DFT results

Hf2CH (R-3m), fluorine incorporated on the carbon sublattice (FC), 1/7 substitution; PET-MAD-S 1.6 (machine-learned potential); substitution energy: -0.1 eV
Tl6Sb5Bi (P-4m2), lead incorporated on the thallium sublattice (PbTl) (site 2 of 3), 1/12 substitution; PBE; average DOS within approximately ±0.4 eV of the Fermi level: 0.243 states/eV per atom
Tl2AlInSe4 (I-42m); PBEsol; ΔHf: -0.6 eV atom⁻¹
CuAu-type In0.5Ga0.5As, germanium incorporated on the indium sublattice (GeIn), 1/8 substitution; r²SCAN (remark: doubtful: it includes the strain energy of another functional's geometry); substitution energy: 1.4 eV
Hf2ZrTiO8 (Pmm2), neutral oxygen vacancy defect (VO) (site 8 of 8), 24-atom cell, μi = μi(pure element); PBE; formation enthalpy: 6.4 eV
ordered Cd0.5Zn0.5Te (I-42d), (110) surface, 8.9 Å thin film; HSE06@PBE; EA: 3.3 eV
ordered K0.5Na0.5I (R-3m), neutral potassium vacancy defect (VK), 28 atoms per supercell; PBEsol (remark: doubtful: the moment doesn't fit the electron count, so bands are partly filled on this k-mesh); net magnetic moment of the simulation cell (spin only): 0.831 Bohr magnetons; highest spin moment of any atom: 0.064 Bohr magnetons
GeSiN2O (P2_1), (001) surface, 9.6 Å thin film; PBE; VBM depth below vacuum: 6.5 eV
KAgAlF5 (Pmmm); PBE; highest zone-center phonon frequency of the computed cell: 614.1 cm^-1
ordered Ga0.8Al0.2As (I-4), neutral aluminum vacancy defect (VAl), 40-atom cell, μi = μi(pure element); AM05 (remark: doubtful: it includes the strain energy of another functional's geometry); formation enthalpy: 3.5 eV
CoIrSi4 (P4/mmm), (101) surface, 9.6 Å film; PBE; workfunction: 5.0 eV
YSc2In2N5 (Immm), silicon incorporated on the nitrogen sublattice (SiN) (next to 2 In and 4 Sc), dopant: Si, 20%; r²SCAN; calculated E_LUMO − E_HOMO: 0.000 eV